First-principles data

In experiments on Al0.5In0.5N (alloy, wurtzite, P63mc), the optical gap is 2.56 eV (film, sputtered on sapphire, degenerate n-type 10^20-10^21 cm-3, Burstein-Moss shifted). When InAlN2 (space group Pmc21) (-2.4% biaxial strain in the (010) plane) is calculated with DFT-r2SCAN, the calculated lowest direct band-gap energy E_dir is 1.861 eV.

We ran DFT-HSE06 on trigonal AlCo2Ge2 (space group P-3m1) and found that its compression modulus is 156 GPa.